formula  space group  expt.  theory  net magnetic moment [μB per atom]
Cs2CrSe2S  C2/c  -  r2SCAN+rVV10  0.33
Ba5PtAg  P21/m  -  r2SCAN meta-GGA  0.06
SnCoMn  Pmmn  SnCoMn (Ni2In type, P63/mmc): saturation moment per atom = 0.7 μB  r2SCAN meta-GGA  0.00
Co₁₂CaO₁₉  P6₃/mmc  -  r2SCAN+U  0.00
PtRh₂Co₈  C2/m  -  r2SCAN meta-GGA  1.62
PuLa₃Cs₄Te₈  R3̄m  -  r2SCAN+rVV10  0.31
Na2AgRhO4  P2/m  -  r2SCAN meta-GGA  0.00
Co₂Fe₄GeSi  P4̄m2  -  r2SCAN meta-GGA  1.40